DFT results

Si at the Cu/SiO<sub>2</sub> coincidence phase boundary, (111) plane of Cu against the O-terminated (0001) plane of α-quartz SiO<sub>2</sub>, Γ = 1/0.66 atoms/nm², 4:1 interface supercell, twisted by 0°, SiO<sub>2</sub> lattice strained 2.8% and 2.8%
functional: DFT (r2SCAN)
remark: not checked against measurements; an idealized interface, with no sites tried inside the SiO2
segregation energy at the most stable site, relative to a substitutional site in bulk Cu (negative = favorable segregation): -1.64 eV

BaRh3Pb6 [Cmcm], r2SCAN structure, axes c < a < b
functional: PBEsol + Boltzmann transport with a constant mean free path
remark: the same calculation in r2SCAN missed its lab check; the mean Hall coefficient's sign depends on the scattering that is assumed; so anisotropic that a polycrystal's value can lie far from the mean
ordinary Hall effect (OHE) coefficient in a weak a-axis magnetic field at 295 K (negative for electrons): -1.64 ×10⁻¹⁰ m³/C
weak-field ordinary Hall coefficient at 295 K with the magnetic field along the b axis: 2.05 ×10⁻¹⁰ m³/C
R<sub>H</sub> (ordinary, B → 0, B ∥ c, T = 295 K, negative if electron-like): -3.37 ×10⁻¹⁰ m³/C
orientation-averaged normal Hall coefficient at 295 K (low field, negative for n-type conduction): -0.988 ×10⁻¹⁰ m³/C

chlorinated α-Al2O3(0001), with 5.1 terminal Cl and 5.1 bridging OH per nm², etch step *AlCl + *OH + HCl(g) → *AlCl-Cl + H2O(g) (HCl turning OH into H2O), in-plane supercell area: 1.37 nm2
functional: r²SCAN+rVV10
remark: not checked against measurements
ΔE<sub>ads</sub> before reaction (negative if bound): -0.19 eV
ΔE (separated reactants → separated products): 1.15 eV

diamond (111) face with all other surface sites capped by H atoms, reaction C2H4(g) → C2H4* (addition to dangling bonds; one C atom bonds to the bare site) at a bare C atom, neighbouring C site occupied by H, cell area 0.88 nm²
functional: transition-state theory on ωB97M-V//r²SCAN+rVV10
remark: r2SCAN+rVV10 missed its lab check on barriers; a barrierless path may exist
log10 of the reaction rate per free site in s⁻¹ from the gas at 1 Torr and 700 °C: 1.1
log10 of the reaction rate per free site in s⁻¹ from the gas at 1 Torr and 900 °C: 1.4
log10 of the reaction rate per free site in s⁻¹ from the gas at 1 Torr and 1100 °C: 1.6

3C-SiC [F-43m, #216], calcium at the silicon position, charge state +1, 3 unpaired electrons, free-carrier scattering neglected, defect concentration 1 × 10²⁰ cm⁻³
functional: PBEsol (partly with r²SCAN force constants) + T-matrix and Boltzmann transport
remark: the same calculation in r2SCAN missed its lab check on dopants that give free carriers; leaves out scattering by the defect's spin or reorientation; from a small supercell, whose images affect the defect strongly
mean rate of pure mass-difference scattering of phonons by defects at 2 THz: 0.014 ns⁻¹
mean rate of pure mass-difference scattering of phonons by defects at 3 THz: 0.084 ns⁻¹
mean rate of pure mass-difference scattering of phonons by defects at 4 THz: 0.32 ns⁻¹
mean rate of pure mass-difference scattering of phonons by defects at 6 THz: 3.0 ns⁻¹
mean rate of pure mass-difference scattering of phonons by defects at 8 THz: 19 ns⁻¹
mean rate of pure mass-difference scattering of phonons by defects at 12 THz: 16 ns⁻¹

TiN(111), with a full layer of F in the places of the next N versus amorphous SiO2 with 4.1 OH per nm², initial uptake of Mo(CO)6 with no inhibitor, at 10 Pa precursor
functional: transition-state theory on optB88-vdW//r²SCAN+rVV10 (no better than guessing on published processes)
remark: r2SCAN+rVV10 missed its lab check on sticking probabilities; first steps on ideal surfaces, not a film's selectivity; one patch of a glass that a learned potential made; the slab has a lower form; this approach missed its lab check on selectivity; uptake on F-covered TiN may be too low
log10 of the uptake rate on F-covered TiN over that on SiO2 (150 °C): -8.8
log10 of the uptake rate on F-covered TiN over that on SiO2 (250 °C): -6.8
log10 of the uptake rate on F-covered TiN over that on SiO2 (350 °C): -5.4

O<sub>2</sub>* → 2 O* on Cp-precovered Ru(0001) (1.9 Cp/nm²), periodic surface cell of 1.59 square nanometres
functional: RPBE//rev-vdW-DF2
remark: not checked against measurements; an adsorbed state may be short-lived
reaction energy with each species adsorbed separately: -3.28 eV

the reaction HCOOH* + O* → HCOO* + OH* on W(110)
functional: harmonic transition-state theory on optB88-vdW//rev-vdW-DF2
remark: the same calculation in rev-vdW-DF2 missed its lab check on barriers
log10 of the forward rate constant in s⁻¹ at 200 °C, per site at unit coverages: 8.9
log10 of the forward rate constant in s⁻¹ at 300 °C, per site at unit coverages: 9.6
log10 of the forward rate constant in s⁻¹ at 400 °C, per site at unit coverages: 10.1
log10(k<sub>rev</sub>/s⁻¹) at 300 °C, per site at unit coverages: 11.2

second intermediate in the aqueous cleavage of the Si-O bond of Si(OH)3-OB(OH)2 (a cluster model of borosilicate glass) by water, 3 further explicit waters, in pure water, associative path; at this point: adduct
functional: ωB97M-V/SMD//B3LYP-D4
bond order (Wiberg) of the Si–O linkage to the departing fragment: 0.52
IAO charge on the central Si atom: 1.88 e
charge of the departing O atom in the intrinsic atomic orbital basis: -0.87 e

bare Rh(111), reaction BuSH → C4H9S* + H* (by C-H scission; BuSH = butanethiol), 0.99 nm² cell
functional: RPBE//r²SCAN+rVV10
remark: not checked against measurements; its electronic state is in doubt; r2SCAN+rVV10's magnetism here may be an artefact
ΔE<sub>rxn</sub> (separated reactants → adsorbed products, surface annealed): 0.18 eV

rhombohedral Pb<sub>2</sub>ZrTiO<sub>6</sub> [R3m, #160], gallium at the zirconium position
functional: hybrid DFT (HSE06)
shortest Ga–O bond length, q = +1: 1.85 Å
Ga off-site displacement, q = +1: 0.38 Å
shortest Ga–O bond length, q = -1: 1.92 Å
Ga off-site displacement, q = -1: 0.10 Å

one extra Ru atom in organosilicate glass (SiCOH) with a 1:1 methyl:Si ratio, charge state -1, E<sub>F</sub> at midgap, averaged over the lowest-energy site of each cell
functional: PBEsol on r²SCAN geometries
remark: not checked against measurements; the glass is a bond-switching model
solution energy with bulk ruthenium as the reference state: 6.05 eV
solution energy with a gas-phase Ru atom as reference: -1.72 eV

monoclinic HfO2 [P21/c], vacancy of O next to a vacancy of O, charge -1, spin 1/2, on the O site with 4 Hf at a mean 2.20 Å and the O site with 4 Hf at a mean 2.20 Å, about Ci symmetry, nucleus: Hf with 6 O at 2.04 to 2.26 Å, 3.32 Å from the atom with the most spin, mean of 2 alike
functional: DD-PBE0 on HSE06 geometries
remark: hardly checked against measurements for such a metal; the orbital term is left out, and may be large; the isotropic part lacks core polarization
isotropic component of the ¹⁷⁷Hf hyperfine tensor: -12.2 MHz
b(¹⁷⁷Hf) in A∥ = a + 2b: 2.95 MHz

gas-phase dissociative electron attachment e⁻ + ZnMe(nPr) → ZnMe + nPr⁻
functional: r²SCAN-D4//ωB97X-D3(BJ)
remark: not checked against measurements
thermochemical threshold at 0 K: 2.89 eV

gaseous AuI2, name: gold diiodide
functional: ωB97M-V//ωB97X-D3(BJ)
remark: not checked against measurements; a ground state's spin is unsure
adiabatic IP: 8.61 eV

extra O atom at an interstitial site near the amorphous SiO<sub>2</sub>/amorphous InGaZnO<sub>4</sub> interface, 0.4 Å into the amorphous InGaZnO4 from interface 2, bonded to 1 O + 1 Si at charge +1, bonded to 1 Si + 1 Zn at charge -2
functional: HISS
remark: one site in one model; the defect moves or rebonds away from this site; the same calculation in HSE06 missed its lab check
effective Hubbard correlation energy U of the defect at charge 0: 1.50 eV

N on O's site in a stack of monoclinic HfO<sub>2</sub>(010) between W(110) electrodes, distance to the outermost electrode plane 1.5 Å, interface 1, neighbours: 1 Hf, 2 W, sheet density 9.4×10¹³ cm⁻²
functional: DFT (PBEsol)
remark: one site in one model; the defect moves or rebonds away from this site; includes a wider rearrangement of the stack; only its sign was checked against measurements
Δφ<sub>bn</sub> (positive if EWF rises): 0.05 eV

amorphous Si<sub>3</sub>N<sub>4</sub> surface with 4.3 NH<sub>2</sub> nm⁻² and 4.3 NH nm⁻², RuO4 adsorbed on a full inhibitor layer of methanesulfonic acid (bound by MeSO3H + NH2* → CH3SO3* + NH3; 3.4 per nm²), less one molecule per cell,, 1.16 nm² periodic slab model
functional: transition-state theory on HSE06-D3(BJ)//r²SCAN+rVV10
remark: not checked against measurements; one patch of a glass that a learned potential made; the slab has a lower form; with estimated vibrations
Arrhenius activation energy of molecular desorption at 250 °C: 0.55 eV
log10 of the rate coefficient for molecular desorption in s⁻¹ at 150 °C: 8.8
log10 of the rate coefficient for molecular desorption in s⁻¹ at 250 °C: 10.1
log10 of the rate coefficient for molecular desorption in s⁻¹ at 350 °C: 10.9

amorphous InGaZnO4 of low density (4.75 g/cm³), O atom (bonded to 2 In and 1 Ga; 3.62 Å from the defect) at an O vacancy (charge +2; the missing O was bonded to 3 In; nearest metals In at 2.2 Å, In at 2.3 Å, In at 2.6 Å, Ga at 3.3 Å and Zn at 3.7 Å)
functional: LAK on r²SCAN geometries
remark: such values missed their lab check; a learned potential made the glass; includes a lasting rearrangement of the glass
¹⁷O quadrupolar coupling constant C_Q: 4.86 MHz

hexagonal AlN [P6<sub>3</sub>mc, #186], vacancy on the N site at the (0001) I<sub>1</sub> SF, in the q = +1 charge state
functional: DFT (r2SCAN)
remark: not checked against measurements
dopant segregation energy at the site closest to the fault plane, taken from the side of the polar fault with the lower dopant energy, negative values meaning segregation is favored: 0.172 eV
dopant segregation energy at the most favorable site near the fault, taken from the side of the polar fault with the lower dopant energy, negative values meaning segregation is favored: 0.003 eV

oxygen interstitial in a-In<sub>2</sub>O<sub>3</sub>, site hosting a peroxo group at defect charge 0, one O bound to two In (2.16, 2.22 Å) and the other to three In (2.11, 2.33, 2.53 Å)
functional: hybrid DFT (HSE06)
remark: a learned potential made the glass; not checked against measurements, and a related check on crystals missed; the RPA puts such levels lower in energy; one site in one model
transition level (2−/0) below E<sub>c</sub>: 0.29 eV

an O vacancy with added 2 F near the interface of amorphous HfO2 on amorphous InGaZnO4, 0.8 Å into the amorphous InGaZnO4 from interface 1
functional: hybrid DFT (HSE06)
remark: one site in one model; includes a wider rearrangement of the stack; not checked against measurements
E<sub>bind</sub>(2 F) referenced to free atoms, positive for binding, q = 0 for both initial and final states: 10.04 eV

surface reaction CH<sub>3</sub>N(CH<sub>3</sub>)CCH<sub>2</sub>_ads → CH<sub>3</sub>N(CH<sub>3</sub>)CCH_ads + H_ads on NiAl(110), Al/Ni termination
functional: rev-vdW-DF2
length of the breaking C-H bond in the transition state: 1.64 Å
magnitude of the imaginary frequency at the transition state in the rigid-slab approximation: 755 cm⁻¹
transition-state net Bader charge of the adsorbate: -1.14 e
ZPE correction to E<sub>a</sub>,fwd: -0.18 eV

α-cristobalite SiO<sub>2</sub>(101) slab with single (Q3) silanols at a coverage of 4.9 nm⁻², intact adsorbed SnCl4, surface concentration Γ = 0.61 nm⁻²
functional: r²SCAN on r²SCAN+rVV10 geometries
vacuum level (VL) shift due to the adsorbate, referenced to the adsorbate-free surface: 0.44 eV